According to r²SCAN+U, KPuVBr$_6$ (space group #163) has a local magnetic moment on Pu of 4.83 μB and a local magnetic moment on V of 2.60 μB.
At the r²SCAN+U level, Li$_2$MgNiF$_6$ (space group #146) shows a local magnetic moment on Ni of 1.76 μB.
At the r2SCAN level, K3IrF7 (space group Cm) shows a local magnetic moment on Ir of 0.51 μB.
According to r2SCAN, Fe2Pd6Ga (space group Fmmm) has a local magnetic moment on Fe of 3.44 μB.
According to r2SCAN, RbBa$_2$OsO$_6$ (space group #14) has a local magnetic moment on Os of 0.41 μB.
According to r2SCAN, ZrTiZnAl (space group P4mm) has a local magnetic moment on Zr of 0.05 μB and a local magnetic moment on Ti of 0.75 μB.
At the r2SCAN level, Cr$_2$Ni$_3$Rh$_3$ (space group #47) shows a local magnetic moment on Cr of 2.66 μB.
According to r2SCAN, AmGe(PO$_4$)$_2$ (space group #12) has a local magnetic moment on Am of 6.45 μB.